Computed values

When the (0 1 0) surface of orthorhombic CsO5Sc3 (Cmcm) is calculated with PET-MAD, the ΔE_ads of undissociated H2O (relaxed and computed with an ML potential) is -1.01 eV. When A15 SnZr3 is calculated with r2SCAN meta-GGA, the magnetization M is 0.25 μ_B/atom. We ran r2SCAN meta-GGA on Ba4Nb12O19 (Pmmm) and found that its E_f is -2.68 eV per atom. We ran r2SCAN+rVV10 on monoclinic AgKLi2O7P2 (P21) and found that its density ρ is 3.59 g cm⁻³, its formation energy with respect to competing phases is 30 meV/atom and its atomization energy per atom is 4.89 eV per atom. We ran HSE06+D3 on monoclinic FO8PW2 (C2) and found that its volume per atom is 13.9 Å3/atom. We ran r2SCAN+rVV10 on triclinic BeNb2Rb4Te8 (P-1) and found that its density ρ is 4.44 g cm⁻³, its formation energy with respect to competing phases is 60 meV/atom and its atomization energy per atom is 3.50 eV per atom. When Ag3BS3 (R3c) is calculated with HSE06 hybrid DFT, the calculated minimum direct band gap is 1.59 eV and the calculated energy gap including spin-orbit interaction is 1.59 eV. When tetragonal CLaSi2W2 (P4/mmm) is calculated with r2SCAN meta-GGA, the density ρ is 9.72 g cm⁻³, the formation energy with respect to competing phases is -3 meV/atom, the atomization energy per atom is 6.56 eV per atom and the DOS at EF is 0.38 per eV per atom. We ran r2SCAN meta-GGA on the (10-11) surface of rhombohedral CuNbO3 (R3c) and found that its E_surf is 0.81 J m⁻². We ran r2SCAN meta-GGA on rhombohedral Hf4N5Na (R-3m) and found that its Wulff-averaged surface energy is 1.31 J m⁻², its Wulff area fraction of the main facet family is 66 %, its flatness of the minimum-surface-energy crystal shape is 1.76, its elongation of the Wulff polyhedron is 1, its Wulff crystal sphericity is 0.81 and its E_f of a 5 nm nanoparticle is -1.596 eV per atom. We ran r2SCAN meta-GGA on orthorhombic Fe9Zn (Cmmm) and found that its volume per atom is 11.9 Å3/atom. We ran r2SCAN meta-GGA on Hf7TiO16 (P-1) and found that its E_f is -3.73 eV per atom.